Simulation summary

| Compound | Symmetry | System | Functional | Remark | Result |
|---|---|---|---|---|---|
| RhAl | Pm-3m | randomly placed interstitial C atoms, 6.1 per 100 lattice sites | GGA-PBEsol | a cell changed shape, which a film might not allow | root-mean-square displacement of atoms from their ideal lattice positions 0.17 angstrom; largest principal strain against the perfect crystal at equal volume (in any cell, uncertain by up to 2 points) 5.7 %; average number of Al neighbors per interstitial atom 2.5; average number of Rh neighbors per interstitial atom 3.4 |
| cubic HfN | Fm3̄m | randomly distributed substitutional Al on Hf sites, 12.0 defects per 100 lattice sites, i.e. 24% of the Hf sublattice | GGA-PBEsol | - | root-mean-square displacement of atoms from their ideal lattice positions 0.10 angstrom; largest principal strain against the perfect crystal at equal volume (in any cell, uncertain by up to 2 points) 0.2 % |
| cubic NZr | Fm3̄m | randomly distributed substitutional Si on Zr sites, 2.9 defects per 100 lattice sites, i.e. 6% of the Zr sublattice | GGA-PBEsol | - | root-mean-square displacement of atoms from their ideal lattice positions 0.11 angstrom; largest principal strain against the perfect crystal at equal volume (in any cell, uncertain by up to 2 points) 0.2 % |
| monoclinic AlAu | P2₁/m | randomly distributed substitutional Au on Al sites, 6.0 defects per 100 lattice sites, i.e. 12% of the Al sublattice | GGA-PBEsol | the perfect host distorts too; a cell changed shape, which a film might not allow | root-mean-square displacement of atoms from their ideal lattice positions 0.17 angstrom; largest principal strain against the perfect crystal at equal volume (in any cell, uncertain by up to 2 points) 3.5 % |
| orthorhombic Al₃Ni₅ | Cmmm | site-exchange disorder, chemical long-range order 0.00 on a scale from 0 for random to 1 for ordered | GGA-PBEsol | a cell changed shape, which a film might not allow | root-mean-square displacement of atoms from their ideal lattice positions 0.22 angstrom; largest principal strain against the perfect crystal at equal volume (in any cell, uncertain by up to 2 points) 10.5 % |
| NiSi | Pnma | antisite disorder, long-range order parameter 0.50, where 1 is ordered and 0 random | GGA-PBEsol | the lattice partly rebuilt itself on relaxing; a cell changed shape, which a film might not allow | root-mean-square displacement of atoms from their ideal lattice positions 0.94 angstrom; largest principal strain against the perfect crystal at equal volume (in any cell, uncertain by up to 2 points) 15.7 % |
| TaN | P-6m2 | randomly placed Ta vacancies, 11.8 per 100 lattice sites, or 24% of the Ta sites | GGA-PBEsol | a cell changed shape, which a film might not allow | root-mean-square displacement of atoms from their ideal lattice positions 0.25 angstrom; largest principal strain against the perfect crystal at equal volume (in any cell, uncertain by up to 2 points) 3.5 % |
| orthorhombic HfSi | Pnma | randomly distributed substitutional Si on Hf sites, 6.2 defects per 100 lattice sites, i.e. 12% of the Hf sublattice | GGA-PBEsol | many defects may have changed form on relaxing; not fully relaxed | root-mean-square displacement of atoms from their ideal lattice positions 0.26 angstrom; largest principal strain against the perfect crystal at equal volume (in any cell, uncertain by up to 2 points) 0.8 % |
| cubic CoSi | P2₁3 | randomly distributed substitutional C on Si sites, 12.0 defects per 100 lattice sites, i.e. 24% of the Si sublattice | GGA-PBEsol | many defects may have changed form on relaxing; not fully relaxed | root-mean-square displacement of atoms from their ideal lattice positions 0.27 angstrom; largest principal strain against the perfect crystal at equal volume (in any cell, uncertain by up to 2 points) 1.5 % |
| cubic Al₃Sc | Pm3̄m | vacancies created by randomly removing Sc atoms, 5.8 defects per 100 lattice sites, i.e. 23% of the Sc sublattice | GGA-PBEsol | - | root-mean-square displacement of atoms from their ideal lattice positions 0.07 angstrom; largest principal strain against the perfect crystal at equal volume (in any cell, uncertain by up to 2 points) 0.1 % |
| tetragonal Al₂Cu | I4/mcm | randomly distributed substitutional Cu on Al sites, 11.9 defects per 100 lattice sites, i.e. 18% of the Al sublattice | GGA-PBEsol | the lattice partly rebuilt itself on relaxing; a cell changed shape, which a film might not allow | root-mean-square displacement of atoms from their ideal lattice positions 0.24 angstrom; largest principal strain against the perfect crystal at equal volume (in any cell, uncertain by up to 2 points) 10.0 % |
| tetragonal Al₃Ti | I4/mmm | vacancies created by randomly removing Al atoms, D0₂₂-type, defect concentration 8% on the aluminum sublattice, 6.2 per 100 sites overall | GGA-PBEsol | - | root-mean-square displacement of atoms from their ideal lattice positions 0.04 angstrom; largest principal strain against the perfect crystal at equal volume (in any cell, uncertain by up to 2 points) 0.3 % |